formula & space group & theory & remark & formation energy [eV per atom] & lab value \\
\hline
Ir-Cu compound IrCu & Cmmm & PBEsol & - & 0.2 & - \\
MgZnSSe & P3m1 & r²SCAN+rVV10 & doubtful: it includes the strain energy of another functional's geometry & -1.2 & - \\
tantalum monophosphide (TaP) & Fm-3m & r2SCAN & - & -0.5 & - \\
Sr2HfTiO6 (strontium hafnium titanium oxide) & P4/mbm & RPBE & doubtful: it includes the strain energy of another functional's geometry & -3.0 & - \\
MnNiC2O6 & R-3 & PBE & - & -1.3 & - \\
TaNbCN & Pmm2 & PBE & - & -0.7 & - \\
hafnium germanate (HfGeO4) & I4_1md & PBEsol & doubtful: it includes the strain energy of another functional's geometry & -2.6 & - \\
BaPdO2 & P4/mmm & PBE & - & -1.5 & - \\
Ta5Ge3 (tantalum germanide) & I4/mcm & PET-OMAD-S (machine-learned potential) & - & -0.4 & - \\
ZrSn3O8 (zirconium tin oxide) & P-4m2 & PBE & - & -2.0 & - \\
ordered Ta0.75Nb0.25C & Pmmm & PET-OMat-S (machine-learned potential) & - & -0.6 & - \\
NaCaLaCl6 (sodium calcium lanthanum chloride) & P312 & AM05 & - & -2.4 & - \\
Zr2Nb3N5 (zirconium niobium nitride) & R-3m & PET-MAD-S 1.6 (machine-learned potential) & - & -1.5 & - \\
ZrNb6N7 (zirconium niobium nitride) & R-3m & PBE & doubtful: it includes the strain energy of another functional's geometry & -1.3 & - \\
Co2TeO6 & P4_2/mnm & PBE+U & - & -1.4 & - \\
dicesium telluride (Cs2Te) & Fm-3m & PBEsol & - & -1.0 & Cs2Te (Pnma): formation enthalpy = -361.42 kJ/mol (solution calorimetry) \\
AlB3N2As2 & Pmm2 & LDA & doubtful: it includes the strain energy of another functional's geometry & -0.1 & - \\
scandium orthotantalate (ScTaO4) & Pmn2_1 & r2SCAN & - & -3.3 & - \\
HfPtS2Se2 & Pm & PBE+D3(BJ) & - & -0.9 & - \\
ScYAl2O6 (scandium yttrium aluminum oxide) & I-42m & PBEsol & - & -3.3 & - \\
stannic sulfide (SnS2) & Fd-3m & PBEsol & - & -0.4 & SnS2 (P-3m1): formation enthalpy = -167 kJ/mol (298 K) \\
AlIn5N6 (aluminum indium nitride) & P31m & PBE & - & -0.1 & - \\
KLaHf2Se6 & P4/mmm & r2SCAN & - & -1.6 & - \\
SnHfSiO6 & P2 & r2SCAN & doubtful: it includes the strain energy of another functional's geometry & -2.7 & - \\
SnZnO2 & P4mm & PBE+D3 & doubtful: it includes the strain energy of another functional's geometry & -1.1 & - \\
Nb4Ge3C & P-43m & PBEsol & - & 0.6 & - \\
Mn-Co compound Mn3Co4 & R-3m & r2SCAN & doubtful: it includes the strain energy of another functional's geometry & 0.5 & - \\
Ag2Au2TeSe & Amm2 & PBE & - & 0.0 & - \\
Ni2HfTiO6 (nickel hafnium titanium oxide) & R3 & RPBE & - & -2.1 & - \\
ZnSn3O4 (zinc tin oxide) & P4mm & r²SCAN+rVV10 & - & -1.4 & - \\
TaWS2Se2 & P3m1 & vdW-DF2 & doubtful: it includes the strain energy of another functional's geometry & -0.7 & - \\
WHfC2 (tungsten hafnium carbide) & P-6m2 & PBEsol & doubtful: it includes the strain energy of another functional's geometry & -0.3 & - \\